DFT results

We ran r2SCAN on the calcium manganese nitride Ca6MnN5 (P6_3/mcm, no. 193) and found that its me* is 3.30 m_e. When BaMgGe (P63/mmc) is calculated with r2SCAN + spin-orbit coupling, the split-off energy Δso is 0.19 eV, the valence-band spin splitting is 0.00 meV, the linear-in-k valence-band spin-splitting parameter is 0.00 eV Å, the spin splitting ΔCB is 0.00 meV and the spin-splitting strength α in the conduction band is 0.00 eV Å.